Zr2CoRhSb2 (Pm)
functional: r²SCAN
E_hull: 12 meV/atom
E_coh: 5.38 eV atom⁻¹
density ρ: 8.24 g/cm³
formation energy with SOC: -0.937 eV atom⁻¹

CsKSiSe2S (C2/m)
functional: r2SCAN+rVV10
size of the K NMR quadrupolar coupling CQ: 1.20 MHz
highest NQR transition frequency for K: 0.617 MHz
electric field gradient Vzz at Si: -2.89 ×10²¹ V/m²
EFG asymmetry (Si): 0.84
electric field gradient Vzz at S: -12.1 ×10²¹ V/m²
EFG asymmetry (S): 0.58